DFT results

O-covered Au(111) at a coverage of 20.6 O atoms/nm², starting from the clean surface, A = 0.87 nm² per surface cell by r2SCAN+rVV10 (remark: a rebuilt layer, which a real surface needn't reach; from a provisional projection) → average O-Au ICOHP for added O bonded to 3 Au (at least one of them more than 0.6 Å above the O) -2.85 eV, average ICOBI-derived bond order between added O and its bonded Au neighbors (3 in all, at least one more than 0.6 Å above it) 0.37